Computed values

monoclinic HfO$_{2}$ in P2$_{1}$/c, no. 14, Sn–Nb defect pair ($\mathrm{Sn_{Hf}}$–$\mathrm{Nb_{Hf}}$), charge 0, spin 1/2, about C1 symmetry, nucleus: Nb with 7 O at 1.98 to 2.27 Å, part of the defect and with the most spin
functional: HSE06
remark: transition-metal guests' couplings missed their lab check; much of the isotropic part may be the PAW potential's error; the PAW potential put a test molecule's isotropic part far off; the orbital term is left out, and may be large
smallest-magnitude principal value of the ⁹³Nb hyperfine tensor: -27.4 MHz
intermediate-magnitude principal value of the ⁹³Nb hyperfine tensor: -342 MHz
⁹³Nb HFC principal value (largest in magnitude): -370 MHz
A$_{iso}$,core(⁹³Nb): -48.4 MHz

fluorinated β-Ga2O3(010), with 11.6 F per nm², ligand transfer F* + AlCl(CH3)2 → CH3* + AlFCl(CH3), which hands CH3 to a top Ga atom (originally bonded to 3 F and 2 O; already with 2 CH3 in place of as many F; already 2.8 Å from its original site), 1.37 nm² cell
functional: ωB97M-V//r2SCAN+rVV10
remark: not checked against measurements; other bonds change too; the surface is metastable, as it has a lower form
energy of reaction between the separated reactants and the separated products: -0.40 eV

SiO$_{2}$/Si$_{3}$N$_{4}$ stack, N atom (bonded to 3 Si at 1.72 to 1.74 Å; 2.5 Å from the defect's centre; 3.2 Å into the amorphous Si3N4 from the interface) at an N dangling bond (backed by two Si) with Se in place of the N (charge 0; 5.6 Å into the amorphous Si3N4 from the interface) in a stack
functional: r2SCAN ΔSCF on HSE06 geometries
remark: atoms' shifts narrowly missed their lab check; one small model of the interface
change in the same atom's N 1s binding energy on introducing the defect: -0.51 eV

MgZnSe$_{2}$ in P$\bar{4}$m2, no. 115, substitutional P impurity at the Zn site ($\mathrm{P_{Zn}}$), an ordered alloy
functional: r2SCAN+rVV10 with HSE06 band edges
0–0 transition energy for hole capture starting from charge state 0: 1.68 eV
E$_{rel}$ (h⁺ capture at q = 0): 0.94 eV
mean phonon energy ħω for hole capture at q = 0: 13 meV
HR factor S, lower limit (h⁺ capture, charge state 0): 71.6
crossing-point barrier for nonradiative multiphonon hole capture by the center in charge state 0: 0.15 eV
full width at half maximum of the emission band at 300 K for hole capture at charge 0: 0.52 eV

a-In-Ga-O (cation ratio In:Ga = 1:5), Ga atom (bonded to 5 O; to 4 O without the defect; 3.64 Å from the defect) at an O vacancy (charge +2; the missing O was bonded to 3 Ga; nearest metals Ga at 1.8 Å, Ga at 1.9 Å, Ga at 3.3 Å, Ga at 3.5 Å and Ga at 3.6 Å)
functional: r²SCAN
remark: such values missed their lab check; a learned potential made the glass; includes a lasting rearrangement of the glass
⁷¹Ga C_Q: 11.9 MHz
η$_{Q}$: 0.54

hydroxylated MgO(111), with 13.1 bridging OH per nm², band of the C-H stretch of CH3 bonded to N (the highest in wavenumber of 3 such; 3 modes per cell) at the reacting site after the step O-H* + Hf(NMe2)4 → O-Hf(NMe2)3* + HNMe2, 0.9 nm² cell
functional: rev-vdW-DF2
remark: such values missed their lab check in r2SCAN+rVV10; the product may have lower forms
harmonic band position averaged over modes with intensities as weights: 2992 cm-1

Si–N bond rupture upon H$_{3}$PO$_{4}$ attack on the silicon nitride model compound Si(NH$_{2}$)$_{2}$(OH)-NHSiH$_{3}$ in aqueous media, 1 further explicit water, etchant at 1 mol/L, associative path
functional: PBE0-D3(BJ)/SMD//B3LYP-D4
remark: this method missed its lab check; probably overstates the barrier, as another protonated group would leave first; ωB97M-V's Si-N barriers are far below those from measured etch rates
free energy of activation ΔG$_{act}$ (25 °C, max. rise from reactants or any prior minimum): 33.1 kJ/mol
log10 of the pseudo-first-order Eyring rate constant per bond in s⁻¹ at 25 °C and 1 mol/L etchant: 7.0

the reaction Ru(EtCp)2* → Ru(cyclo[C(CHCH3)CHCHCHCH])(EtCp)* + H* on Al-terminated RuAl(100) precovered with 13.6 H per nm², 1.61 nm² cell
functional: harmonic transition-state theory on RPBE//rev-vdW-DF2
remark: any barrier to entering the layer is left out; may be too fast, as any rise to the separated fragments isn't counted
log10 of the reactive sticking probability at 300 °C, assuming no blocking by the layer: -16.7